{"formula": "tetragonal BeCdSi2As4", "sg": "No. 82", "case": "bands: hse06, direction: fastest, kelvin: 300, field: 100, length: 50, alpha: 0.48", "xc": "ensemble Monte Carlo (on r2SCAN's valleys corrected by HSE06, with an input set by hand)", "remark": "with an input chosen by hand, still rising where the simulation ends", "maximum drift velocity of electrons [10⁷ cm/s]": 0.913}